{"compound": "antifluorite Mg2Sn", "space_group": "Fm-3m, #225", "method": "r2SCAN", "remark": "of the electrons alone, at long wavelengths", "refractive index": 3.90, "birefringence": 0.000, "observed": "refractive index = 4.2 (at 550 nm, approximate value)"}
{"compound": "orthorhombic GeS", "space_group": "Pnma, #62", "method": "B3LYP", "remark": "of the electrons alone, at long wavelengths", "refractive index": 2.44, "birefringence": 0.546, "observed": "refractive index = 3.48 (at 589 nm)"}
{"compound": "cubic NaClO3", "method": "revPBE+D3", "remark": "of the electrons alone, at long wavelengths", "refractive index": 1.53, "birefringence": 0.000, "observed": "refractive index = 1.515"}
{"compound": "NaBrO3", "space_group": "P213, #198", "system": "geometry: r2SCAN-rVV10", "method": "r2SCAN", "remark": "of the electrons alone, at long wavelengths", "refractive index": 1.65, "birefringence": 0.000, "observed": "refractive index = 1.617 (cubic, single crystal, at 579 nm)"}
{"compound": "Ba2ZnSi2O7", "space_group": "C2/c, #15", "method": "r2SCAN0", "remark": "of the electrons alone, at long wavelengths", "refractive index": 1.67, "birefringence": 0.0208}
{"compound": "GaSb-I", "system": "geometry: r2SCAN-rVV10", "method": "r2SCAN", "remark": "of the electrons alone, at long wavelengths", "refractive index": 3.90, "birefringence": 0.000, "observed": "refractive index = 3.8 (at 2200 nm)"}
{"compound": "LiZnPO4", "space_group": "Cc, #9", "method": "PBEsol", "remark": "of the electrons alone, at long wavelengths", "refractive index": 1.65, "birefringence": 0.0120}
{"compound": "aragonite CaCO3", "space_group": "Pnma, #62", "method": "r2SCAN0", "remark": "of the electrons alone, at long wavelengths", "refractive index": 1.61, "birefringence": 0.139, "observed": "refractive index = 1.632 (aragonite, at 589 nm, mean of principal indices), size of the birefringence = 0.155 (aragonite, at 589 nm, biaxial, gamma minus alpha)"}